DFT results

Calculations on an O atom (bonded to 4 Zn; 3.88 Å from the defect) at an O vacancy (charge +2; the missing O was bonded to 4 Zn; nearest metals Zn at 2.3 Å, Zn at 2.4 Å, Zn at 2.6 Å, Zn at 3.3 Å and Zn at 3.4 Å) in amorphous gallium-zinc oxide (1:5 Ga:Zn) with DFT-r2SCAN (remark: such values missed their lab check; a learned potential made the glass) yield a C_Q (e²qQ/h) of ¹⁷O of -3.00 MHz and a quadrupolar asymmetry parameter η$_Q$ of 0.33.
Calculations on an O atom (bonded to 2 In and 1 Zn at 1.96 to 2.16 Å) in amorphous indium-zinc oxide (5:1 In:Zn) (quenched structure 4, no defects) with LAK on r2SCAN geometries (remark: such values missed their lab check; a learned potential made the glass) yield a C_Q (e²qQ/h) of ¹⁷O of -3.62 MHz.
With LAK on r2SCAN geometries, we obtain for an O atom (bonded to 1 In and 2 Ga; 2.55 Å from the defect) at an O vacancy with one H 3.2 Å away (charge -1; as H on metal; the missing O was bonded to 3 In and 1 Ga; the metals nearest to the vacant site are Ga at 1.7 Å, In at 1.8 Å, In at 2.5 Å, Ga at 3.6 Å and Ga at 3.7 Å) in amorphous indium-gallium oxide (1:1 In:Ga) (remark: such values missed their lab check; a learned potential made the glass; metals trap two of the electrons, and in HSE06 such forms are almost never as stable as charge +1) a C_Q (e²qQ/h) of ¹⁷O of 4.26 MHz.
With DFT-r2SCAN, we obtain for an O atom (bonded to 3 Ga; 2.63 Å from the defect) at an O vacancy (charge +2; the missing O was bonded to 3 Ga; nearest metals Ga at 2.3 Å, Ga at 2.3 Å, Ga at 2.5 Å, Ga at 3.1 Å and Ga at 3.1 Å) in non-crystalline Ga$_2$O$_3$ (remark: such values missed their lab check; a learned potential made the glass) a C_Q (e²qQ/h) of ¹⁷O of 5.61 MHz and a quadrupolar asymmetry parameter η$_Q$ of 0.44.
Calculations on an O atom (bonded to 2 In, 1 Ga and 1 Zn; 3.11 Å from the defect) at interstitial H (charge -1; as H on metal; nearest metals Zn at 1.6 Å, In at 2.4 Å, Ga at 2.9 Å, In at 3.0 Å and In at 3.0 Å) in amorphous InGaZnO_x (In/Ga/Zn molar ratio 4/1/1) with LAK on r2SCAN geometries (remark: such values missed their lab check; a learned potential made the glass; usually not the lowest form at this charge) yield a C_Q (e²qQ/h) of ¹⁷O of 2.39 MHz.
With LAK on r2SCAN geometries, we obtain for an O atom (bonded to 1 Ga and 2 Zn; 3.08 Å from the defect) at interstitial H (charge -1; as a hydroxyl; nearest metals Zn at 2.4 Å, Zn at 2.5 Å, Ga at 2.6 Å, Zn at 2.7 Å and Ga at 2.9 Å) in amorphous gallium-zinc oxide (1:1 Ga:Zn) (remark: such values missed their lab check; a learned potential made the glass; metals trap two of the electrons) a C_Q (e²qQ/h) of ¹⁷O of 3.74 MHz.
Calculations on an O atom (bonded to 1 In and 3 Zn; 3.72 Å from the defect) at interstitial H (charge +1; as a hydroxyl; nearest metals Zn at 2.4 Å, Ga at 2.7 Å, Zn at 2.8 Å, Ga at 2.8 Å and Zn at 2.9 Å) in amorphous InGaZnO4 of low density (5.53 g/cm³) with LAK on r2SCAN geometries (remark: such values missed their lab check; a learned potential made the glass; the sign means little, as η is near 1) yield a C_Q (e²qQ/h) of ¹⁷O of 2.78 MHz.
With HSE06 on r2SCAN geometries, we obtain for an O atom (bonded to 3 Zn; 3.89 Å from the defect) at interstitial H (charge -1; as H on metal; nearest metals Zn at 1.6 Å, Zn at 1.7 Å, Zn at 2.0 Å, Zn at 2.7 Å and Zn at 3.4 Å) in amorphous gallium-zinc oxide (1:2 Ga:Zn) (remark: such values missed their lab check; a learned potential made the glass; usually not the lowest form at this charge; the sign means little, as η is near 1) a C_Q (e²qQ/h) of ¹⁷O of 4.16 MHz.
Calculations on an O atom (bonded to 3 In; 1.67 Å from the defect) at interstitial H (charge -1; as a hydroxyl; nearest metals In at 2.5 Å, In at 2.6 Å, In at 2.8 Å, In at 2.8 Å and In at 3.0 Å) in non-crystalline In$_2$O$_3$ with LAK on r2SCAN geometries (remark: such values missed their lab check; a learned potential made the glass; it may ionize in a larger cell; metals trap two of the electrons, and in HSE06 such forms are almost never as stable as charge +1; includes a lasting rearrangement of the glass) yield a C_Q (e²qQ/h) of ¹⁷O of 3.15 MHz.
With LAK on r2SCAN geometries, we obtain for an O atom (bonded to 2 In and 2 Ga at 1.89 to 2.31 Å) in amorphous In-Ga-Zn oxide (In:Ga:Zn = 3:1:1) (defect-free, quenched sample 8) (remark: such values missed their lab check; a learned potential made the glass) a C_Q (e²qQ/h) of ¹⁷O of 1.70 MHz.
With DFT-r2SCAN, we obtain for an O atom (bonded to 1 In and 2 Ga; 3.21 Å from the defect) at an O vacancy (charge 0; the missing O was bonded to 3 In; nearest metals In at 1.6 Å, In at 2.2 Å, In at 2.6 Å, In at 2.8 Å and Ga at 3.0 Å) in amorphous indium-gallium oxide (3:1 In:Ga) (remark: such values missed their lab check; a learned potential made the glass) a C_Q (e²qQ/h) of ¹⁷O of 5.10 MHz and a quadrupolar asymmetry parameter η$_Q$ of 0.38.
With DFT-r2SCAN, we obtain for an O atom (bonded to 3 In and 1 Zn; 3.97 Å from the defect) at an O vacancy holding two H (charge 0; as two H on metals; the missing O was bonded to 2 In, 1 Ga and 1 Zn; nearest metals Zn at 2.1 Å, Ga at 2.1 Å, In at 2.2 Å, In at 2.3 Å and In at 3.4 Å) in amorphous InGaZnO_x (In/Ga/Zn molar ratio 5/1/3) (remark: such values missed their lab check; a learned potential made the glass) a C_Q (e²qQ/h) of ¹⁷O of 2.09 MHz and a quadrupolar asymmetry parameter η$_Q$ of 0.73.
With LAK on r2SCAN geometries, we obtain for an O atom (bonded to 1 In and 2 Ga; 2.78 Å from the defect) at interstitial H (charge +1; as a hydroxyl; nearest metals Ga at 2.4 Å, Ga at 2.5 Å, In at 2.5 Å, Ga at 2.6 Å and In at 2.8 Å) in amorphous indium-gallium oxide (1:2 In:Ga) (remark: such values missed their lab check; a learned potential made the glass) a C_Q (e²qQ/h) of ¹⁷O of 5.46 MHz.
Calculations on an O atom (bonded to 2 In, 1 Ga and 1 Zn; 2.77 Å from the defect) at an O vacancy (charge 0; the missing O was bonded to 2 In, 1 Ga and 1 Zn; nearest metals In at 1.9 Å, Ga at 2.2 Å, Zn at 2.4 Å, In at 2.8 Å and Ga at 3.5 Å) in amorphous InGaZnO_x (In/Ga/Zn molar ratio 2/3/1) with LAK on r2SCAN geometries (remark: such values missed their lab check; a learned potential made the glass) yield a C_Q (e²qQ/h) of ¹⁷O of 3.00 MHz.
Calculations on an O atom (bonded to 2 In and 1 Ga; 2.91 Å from the defect) at interstitial H (charge -1; as H on metal; nearest metals In at 1.8 Å, In at 2.3 Å, Ga at 2.5 Å, In at 3.2 Å and Ga at 3.5 Å) in amorphous indium-gallium oxide (2:1 In:Ga) with DFT-r2SCAN (remark: such values missed their lab check; a learned potential made the glass; usually not the lowest form at this charge; the sign means little, as η is near 1) yield a C_Q (e²qQ/h) of ¹⁷O of -6.10 MHz and a quadrupolar asymmetry parameter η$_Q$ of 0.90.
With DFT-r2SCAN, we obtain for an O atom (neighbours Zn at 1.94 Å (which has 4 O), Zn at 1.99 Å (4 O), Zn at 2.10 Å (5 O), In at 2.15 Å (6 O); 3.1 Å from the defect) at an O vacancy (charge +2; the missing O was bonded to 4 Zn; nearest metals Zn at 2.2 Å, Zn at 2.2 Å, Zn at 2.3 Å, Zn at 2.6 Å and In at 2.9 Å) in amorphous indium-zinc oxide (1:5 In:Zn) (remark: such values missed their lab check; a learned potential made the glass) a C_Q (e²qQ/h) of ¹⁷O of 2.26 MHz and a quadrupolar asymmetry parameter η$_Q$ of 0.61.
With DFT-r2SCAN, we obtain for an O atom (bonded to 2 In and 2 Zn; 2.57 Å from the defect) at interstitial H (charge -1; as H on metal; nearest metals In at 1.9 Å, In at 2.0 Å, In at 2.6 Å, In at 3.2 Å and In at 3.5 Å) in amorphous indium-zinc oxide (1:1 In:Zn) (remark: such values missed their lab check; a learned potential made the glass; usually not the lowest form at this charge) a C_Q (e²qQ/h) of ¹⁷O of 2.86 MHz and a quadrupolar asymmetry parameter η$_Q$ of 0.58.
With HSE06 on r2SCAN geometries, we obtain for an O atom (bonded to 2 In and 2 Zn; 3.92 Å from the defect) at interstitial H (charge +1; as a hydroxyl; nearest metals Zn at 2.4 Å, Zn at 2.5 Å, Zn at 2.5 Å, Zn at 2.7 Å and In at 3.2 Å) in amorphous InGaZnO_x (In/Ga/Zn molar ratio 1/1/4) (remark: such values missed their lab check; a learned potential made the glass) a C_Q (e²qQ/h) of ¹⁷O of -1.41 MHz.
With DFT-r2SCAN, we obtain for an O atom (bonded to 2 In and 2 Zn; 3.63 Å from the defect) at an O vacancy (charge +2; the missing O was bonded to 4 Zn; nearest metals Zn at 2.0 Å, Zn at 2.4 Å, Zn at 2.8 Å, Zn at 2.8 Å and Zn at 3.1 Å) in amorphous In-Zn oxide (In:Zn = 1:2) (remark: such values missed their lab check; a learned potential made the glass; includes a lasting rearrangement of the glass) a C_Q (e²qQ/h) of ¹⁷O of 1.25 MHz and a quadrupolar asymmetry parameter η$_Q$ of 0.44.
With HSE06 on r2SCAN geometries, we obtain for an O atom (bonded to 3 In; to 4 In without the defect; 2.80 Å from the defect) at an O vacancy holding one H (charge +1; as H on metal; the missing O was bonded to 2 In and 2 Zn; nearest metals Zn at 1.9 Å, Zn at 2.2 Å, In at 2.4 Å, In at 2.4 Å and Zn at 3.1 Å) in amorphous indium-zinc oxide (1:3 In:Zn) (remark: such values missed their lab check; a learned potential made the glass) a C_Q (e²qQ/h) of ¹⁷O of 4.60 MHz.
Calculations on an O atom (bonded to 1 In, 1 Ga and 1 Zn; to 1 In, 1 Ga and 2 Zn without the defect; 2.94 Å from the defect) at an O vacancy holding one H (charge -1; as H on metal; the missing O was bonded to 2 Ga and 1 Zn; nearest metals Ga at 1.6 Å, Zn at 1.7 Å, Ga at 1.9 Å, Ga at 2.9 Å and Zn at 3.4 Å) in amorphous InGaZnO_x (In/Ga/Zn molar ratio 1/3/2) with HSE06 on r2SCAN geometries (remark: such values missed their lab check; a learned potential made the glass; it may ionize in a larger cell; metals trap two of the electrons, and in HSE06 such forms are almost never as stable as charge +1) yield a C_Q (e²qQ/h) of ¹⁷O of 5.79 MHz.
Calculations on an O atom (bonded to 4 Zn at 1.99 to 2.03 Å) in amorphous InGaZnO_x (In/Ga/Zn molar ratio 2/1/3) (quenched structure 6, no defects) with r2SCAN with semicore states (remark: such values missed their lab check; a learned potential made the glass) yield a C_Q (e²qQ/h) of ¹⁷O of -2.89 MHz.
With DFT-r2SCAN, we obtain for an O atom (bonded to 2 Ga and 1 Zn; 3.07 Å from the defect) at an O vacancy (charge 0; the missing O was bonded to 3 Ga; nearest metals Ga at 1.5 Å, Ga at 1.8 Å, Ga at 2.4 Å, Zn at 3.2 Å and Ga at 3.5 Å) in amorphous gallium-zinc oxide (5:1 Ga:Zn) (remark: such values missed their lab check; a learned potential made the glass) a C_Q (e²qQ/h) of ¹⁷O of 5.86 MHz and a quadrupolar asymmetry parameter η$_Q$ of 0.81.
With LAK on r2SCAN geometries, we obtain for an O atom (bonded to 3 In at 2.04 to 2.12 Å) in amorphous In-Ga-Zn oxide (In:Ga:Zn = 10:1:1) (defect-free, quenched sample 5) (remark: such values missed their lab check; a learned potential made the glass; the sign means little, as η is near 1) a C_Q (e²qQ/h) of ¹⁷O of 2.98 MHz.